Within a mean-field microkinetic model on r2SCAN+rVV10//rev-vdW-DF2 (worse than guessing on published processes), Pt growth on Pt(111) by thermal ALD, half-cycle A: Pt(CH3)2(CO)2, half-cycle B: CH3CH(CH3)OH (doses: 10 Pa for 2 s then 100 Pa for 10 s, with 5 s purges) (remark: this model missed its lab check; the model has no sink for the precursor's carbon, so any that stays limits growth; self-limited growth, with solid C favoured) is found to have a net Pt growth per cycle (200 °C) of 14 atoms/nm².